Calculated properties

Q: What does DFT (PBEsol) give for O3W (P-42_1m)?
A: The energy of formation is -2.21 eV/atom.
As measured, O3W (monoclinic, P21/c) has a formation enthalpy of -842.7 kJ/mol (298 K).

Task: estimate the HSEsol result for a two-dimensional (2D) nanosheet of CaCdCl4.
Answer: calculated band gap 5.56 eV

Q: What does DFT (PBE) give for Zr2Al (I4/mcm) (-0.8% biaxial strain in the (001) plane)?
A: The density of states within about 0.2 eV of the Fermi level is 1.070 states/eV per atom.

Q: What does PBE+D3(BJ) give for CuO2Sn (P4mm)?
A: The energy of formation is -0.82 eV/atom.